Computed values

At the B3LYP-D4/C-PCM with no outer waters level, the aqueous species Cu(C2H3O2)3²⁻ (distorted T-shaped, singlet, ligand bound by 3 carboxyl O; ligand, in any protonation state: acetate) shows a shortest copper–carboxyl oxygen bond length of 1.939 Å and a longest Cu–O(carboxyl) bond length of 2.281 Å.